DFT-HSE06 run on V11Mn (Immm) (remark: doubtful: it relaxed to a cell whose proportions differ from the given one's by over 8%) finished: E_f = 0.1 eV/atom
SOGGA run on Zr-Pd-Mn-Al compound Zr2PdMn3Al2 (#156) finished: E_f = -0.2 eV/atom
TM run on scandium bismuth sulfide ScBiS3 (#2) (remark: doubtful: it includes the strain energy of another functional's geometry) finished: E_f = -1.2 eV/atom
SCAN run on CsPCl6 (F-43m) finished: E_f = -1.1 eV/atom